First-principles data

r2SCAN+rVV10+SOC predicts that Zr substituting for Mo in free-standing monolayer 2H-MoS2 (remark: such values missed their lab check) has an E(1−/2−) - E_VBM of 1.65 eV, an E_CBM - E(1−/2−) of 0.08 eV and a position of the -1/-2 defect transition level relative to E_vac of -4.47 eV.

DD-r2SCAN gives an osmium-for-gallium substitution in monoclinic Ga2O3 (in its lowest form at each charge) (remark: not checked against measurements) an E(1+/0) - E_VBM of 4.09 eV, a pressure coefficient of the energy separation from the VBM up to the (+1/0) level of 7 meV/GPa and a pressure coefficient of EC − ε(+1/0) of 38 meV/GPa.

r2SCAN+rVV10 with HSE06 band edges predicts that a nickel-for-boron substitution in hexagonal BN (remark: less sure for a partly filled d or f shell; the host's gap may be too narrow; this method missed its lab check) has an E(1+/0) - E_VBM of 1.04 eV, an E_CBM - E(1+/0) of 4.47 eV, an E(0/1−) - E_VBM of 2.73 eV and an E_CBM - E(0/1−) of 2.78 eV.

r2SCAN with HSE06 band edges + a hydrogenic model with r2SCAN's band mass predicts that a hydrogen-for-silicon substitution in beta-MoSi2 (P6222, No. 180) (remark: an unsure finite-size correction; a less sure level; this method missed its lab check) has an E(1−/2−) - E_VBM of 0.01 eV, an E_CBM - E(1−/2−) of 0.53 eV, an E(2−/3−) - E_VBM of 0.02 eV and an E_CBM - E(2−/3−) of 0.52 eV.

DD-r2SCAN predicts that a scandium-for-hafnium substitution in monoclinic HfO2 (net spin 2 μB at charge +1 and 1 μB at charge 0) (remark: the same atoms are lower as another defect; the host itself traps this carrier about as well) has an E(1+/0) - E_VBM of 0.76 eV and an E_CBM - E(1+/0) of 5.82 eV.

DFT-r2SCAN predicts that a vacancy of Ga next to a vacancy of O in InGaZnO4 (P2/m) (with its cations ordered, on the O site with 2 Ga + 2 Zn neighbours at a mean 2.03 Å, net spin 1 μB at charge +2 and 2 μB at charge +1, in a metastable form at charge +1) (remark: one charge is never the lowest (negative U); a lower electronic state was found; one charge would lose its carrier to a band; this method missed its lab check) has an E(2+/1+) - E_VBM of 1.99 eV and an E_CBM - E(2+/1+) of -0.20 eV.

G0W0 from r2SCAN + r2SCAN relaxation energies gives interstitial Cl in ferroelectric LiTaO3 (R3c) (remark: a lower state may be missing; an unsure finite-size correction; the host's gap is unsure; the guest may have taken a host atom's site; not converged with the cell's size; not checked against measurements) an E(5+/3+) - E_VBM of 0.83 eV.

DFT-HSE06 gives Hg on Si's site in α-quartz SiO2 (P3221) (net spin 1 μB at charge -1 and 0 μB at charge -2, in a metastable form at charge -2) an E(1−/2−) - E_VBM of 3.95 eV and an E_CBM - E(1−/2−) of 3.87 eV.

DFT-r2SCAN gives a niobium-for-silicon substitution in 4H-SiC (on the quasi-cubic site of Si, net spin 1 μB at charge 0 and 2 μB at charge -1) (remark: this method missed its lab check) an E(0/1−) - E_VBM of 2.42 eV and an E_CBM - E(0/1−) of 0.19 eV.

DFT-HSE06 gives an adatom of K on free-standing monolayer 2H-WSe2 (remark: a shallow level, mostly set by the cell's size; depends on the cell's size; such values missed their lab check) an E(1+/0) - E_VBM of 1.66 eV, an E_CBM - E(1+/0) of 0.42 eV and a position of the +1/0 defect transition level relative to E_vac of -3.82 eV.

DFT-HSE06 gives interstitial Nb in diamond cubic Si (Fd-3m) (net spin 1 μB at charge 0 and 0 μB at charge -1) an E(0/1−) - E_VBM of 0.95 eV and an E_CBM - E(0/1−) of 0.18 eV. When Si (Fd-3m) is measured, the defect level below the conduction band is 0.28 eV (single crystal, for Nb, acceptor, interstitial, DLTS).

DFT-HSE06 gives the Al adatom defect in free-standing monolayer MoTe2 (2H phase) (remark: such values missed their lab check) an E(1+/0) - E_VBM of 0.92 eV, an E_CBM - E(1+/0) of 0.65 eV and a position of the +1/0 defect transition level relative to E_vac of -4.29 eV.

rev-vdW-DF2 predicts that a lone H adatom on free-standing phosphorene-like (puckered) monolayer GeSe (remark: a carrier spreads over the cell; one charge is never the lowest in HSE06 (negative U); its spin or shape changed in this method; such values missed their lab check) has an E(1+/0) - E_VBM of 0.42 eV, an E_CBM - E(1+/0) of 0.77 eV, a position of the +1/0 defect transition level relative to E_vac of -4.29 eV, an E(0/1−) - E_VBM of 0.79 eV, an E_CBM - E(0/1−) of 0.40 eV and a position of the 0/-1 defect transition level relative to E_vac of -3.92 eV.

DD-r2SCAN gives a copper-for-gallium substitution in zinc-blende GaP (in its lowest form at each charge) (remark: not checked against measurements) an E(1−/2−) - E_VBM of 0.87 eV, a pressure coefficient of the energy separation from the VBM up to the (-1/-2) level of 1 meV/GPa and a pressure coefficient of EC − ε(-1/-2) of -19 meV/GPa.

HSE06 + a hydrogenic model with r2SCAN's band mass gives copper in an interstitial position in 2H-WS2 (P63/mmc, No. 194) (remark: a lower state may be missing; less sure for a partly filled d or f shell; this method missed its lab check) an E(1+/0) - E_VBM of 1.51 eV and an E_CBM - E(1+/0) of 0.08 eV.

HSE06 + a hydrogenic model with r2SCAN's band mass gives a tellurium-for-arsenic substitution in zinc-blende AlAs (remark: this method missed its lab check) an E(1+/0) - E_VBM of 2.05 eV and an E_CBM - E(1+/0) of 0.04 eV.

rev-vdW-DF2 gives aluminum adatom on free-standing single-layer 1T-ZrSe2 (remark: such values missed their lab check) an E(2+/1+) - E_VBM of -0.28 eV, an E_CBM - E(2+/1+) of 0.73 eV and a position of the +2/+1 defect transition level relative to E_vac of -6.04 eV.

DD-r2SCAN gives gallium on a lattice site in cubic diamond (C) (in its lowest form at each charge) an E(1+/0) - E_VBM of 0.19 eV, a pressure coefficient of the energy separation from the VBM up to the (+1/0) level of 0 meV/GPa and a pressure coefficient of EC − ε(+1/0) of 5 meV/GPa.

DFT-r2SCAN predicts that an arsenic-on-gallium antisite defect in zinc-blende GaAs (F-43m, No. 216) (net spin 0 μB at charge +2 and 1 μB at charge +1) (remark: this method missed its lab check) has an E(2+/1+) - E_VBM of 0.21 eV and an E_CBM - E(2+/1+) of 0.75 eV.

DD-r2SCAN gives an antimony-for-aluminum substitution in alpha-Al2O3 (R-3c, No. 167) (in its lowest form at each charge) (remark: not checked against measurements) an E(2+/0) - E_VBM of 5.55 eV, a pressure coefficient of the energy separation from the VBM up to the (+2/0) level of 15 meV/GPa and a pressure coefficient of EC − ε(+2/0) of 35 meV/GPa.

r2SCAN with HSE06 band edges predicts that a hydrogen-for-carbon substitution in B4C (Cm, No. 8) (on the 2a site with 4 B neighbours at a mean 1.56 Å) (remark: the host's gap may be too narrow; this method missed its lab check) has an E(1+/0) - E_VBM of 0.43 eV, an E_CBM - E(1+/0) of 3.36 eV, an E(0/1−) - E_VBM of 1.10 eV and an E_CBM - E(0/1−) of 2.69 eV.

DFT-r2SCAN predicts that hydrogen in an interstitial position in beta-Si3N4 (net spin 1 μB at charge 0 and 0 μB at charge -1, in a metastable form at charge 0) (remark: one charge is never the lowest (negative U); this method missed its lab check) has an E(0/1−) - E_VBM of 1.36 eV and an E_CBM - E(0/1−) of 3.63 eV.

DD-r2SCAN gives interstitial W in wurtzite GaN (P63mc) (net spin 1 μB at charge +3 and 2 μB at charge +2, in a metastable form at charge +3) an E(3+/2+) - E_VBM of 1.49 eV and an E_CBM - E(3+/2+) of 2.20 eV.

DFT-HSE06 gives Al substitutional at the Sn site of freestanding single-layer 1T-SnSe2 (remark: the defect holds the carrier little better than the perfect sheet does; such values missed their lab check) an E(2+/1+) - E_VBM of -0.11 eV, an E_CBM - E(2+/1+) of 1.63 eV and a position of the +2/+1 defect transition level relative to E_vac of -6.68 eV.

r2SCAN+rVV10 predicts that Al substituting for Se in free-standing monolayer 2H-MoSe2 (remark: such values missed their lab check) has an E(1+/0) - E_VBM of 0.00 eV, an E_CBM - E(1+/0) of 1.57 eV, a position of the +1/0 defect transition level relative to E_vac of -5.58 eV, an E(0/1−) - E_VBM of 0.88 eV, an E_CBM - E(0/1−) of 0.69 eV and a position of the 0/-1 defect transition level relative to E_vac of -4.70 eV.

DFT-HSE06 predicts that O2 on Se's site in free-standing monolayer PdSe2 (pentagonal) (remark: such values missed their lab check) has an E(0/1−) - E_VBM of 2.33 eV, an E_CBM - E(0/1−) of -0.12 eV and a position of the 0/-1 defect transition level relative to E_vac of -3.65 eV.

rev-vdW-DF2 gives Nb substitutional at the Hf site of freestanding single-layer 1T-HfSe2 (remark: depends on the cell's size; such values missed their lab check) an E(1−/2−) - E_VBM of 0.87 eV, an E_CBM - E(1−/2−) of -0.30 eV and a position of the -1/-2 defect transition level relative to E_vac of -4.82 eV.

DFT-HSE06 predicts that C on Se's site in free-standing monolayer SnSe (puckered) (remark: depends on the cell's size; one charge is never the lowest in HSE06 (negative U); an unsure charge correction; a charge is only barely stable; such values missed their lab check) has an E(2+/1+) - E_VBM of 0.24 eV, an E_CBM - E(2+/1+) of 1.36 eV and a position of the +2/+1 defect transition level relative to E_vac of -4.53 eV.

G0W0 from r2SCAN + r2SCAN relaxation energies predicts that a copper-for-titanium substitution in anatase TiO2 (I41/amd, No. 141) (remark: less sure for a partly filled d or f shell; the host's gap is unsure; a doubtful quasiparticle; not converged with the cell's size; not checked against measurements) has an E(3+/2+) - E_VBM of 0.32 eV.

DFT-r2SCAN predicts that ruthenium interstitial in amorphous Ga2O3 (mean over cells' lowest sites) (remark: not checked against measurements; a learned potential made the glass; an electronic state is unsure) has an E(3+/1+) - E_VBM of 1.91 eV.

DD-RSH-CAM predicts that a hafnium-for-titanium substitution in lead zirconium titanium oxide Pb2ZrTiO6 (R3m, No. 160) (remark: spin-orbit coupling matters here, and is left out; less sure for a partly filled d or f shell; a charge may not be stable) has an E(2+/1+) - E_VBM of 0.02 eV, an E_CBM - E(2+/1+) of 4.36 eV, an E(1+/0) - E_VBM of 0.13 eV and an E_CBM - E(1+/0) of 4.26 eV.

DFT-HSE06 gives a silicon-for-cerium substitution in cubic CeO2 (remark: r2SCAN misplaces the host's 4f levels; the host's gap may be too narrow) an E(4+/3+) - E_VBM of 0.88 eV, an E_CBM - E(4+/3+) of 2.75 eV, an E(3+/0) - E_VBM of 1.45 eV and an E_CBM - E(3+/0) of 2.18 eV.